compound	symmetry	system	theory	remark	result
ZnCdMg4O6	P-3m1	-	LDA	-	harmonic mean of the directional hole effective masses 1.329 m_0
AgScBr4	P2/m	under uniaxial strain of -2.4% in the [001] direction	GLLB-SC	-	harmonic mean of the directional hole effective masses 1.085 m_0
Zn4Mg3O7	R3m	under biaxial strain of -1% in the (11-20) plane	PBE	-	harmonic mean of the directional hole effective masses 0.775 m_0; strain energy 1.765 meV atom⁻¹; half-trace of the in-plane stress tensor (compression negative) -2.125 GPa
GaIn3TeSe3	Pm	(001) in-plane biaxial strain of -2.25%, no out-of-plane cell relaxation	PBE+D3(BJ)	-	harmonic mean of the directional hole effective masses 0.152 m_0; strain energy 8.449 meV atom⁻¹; half-trace of the in-plane stress tensor (compression negative) -2.101 GPa
BaPbZrSnO6	P4mm	-	PBE	doubtful	harmonic mean of the directional hole effective masses 1.786 m_0
Al3AsSb2	Cm	-	SCAN	-	harmonic mean of the directional hole effective masses 0.208 m_0
α-quartz SiO2	-	under biaxial strain of +3.6% in the (0001) plane	r2SCAN+D4	doubtful	harmonic mean of the directional hole effective masses 3.288 m_0
PbLi8O6	R-3	under uniaxial strain of -1.6% in the [0001] direction	PBEsol	doubtful	harmonic mean of the directional hole effective masses 2.216 m_0
Al2ZnO4 spinel	-	under biaxial strain of -0.8% in the (001) plane	PBE	doubtful: the differences between the cells may be largely numerical noise or rounding	harmonic mean of the directional hole effective masses 0.890 m_0
HfZrO4	Pc	-	PBE+U	doubtful	harmonic mean of the directional hole effective masses 2.422 m_0
antifluorite Li2Se	Fm-3m	-	PBEsol	-	harmonic mean of the directional hole effective masses 0.559 m_0
HfAl2SrO6	P4/mmm	-	PBEsol	-	harmonic mean of the directional hole effective masses 0.811 m_0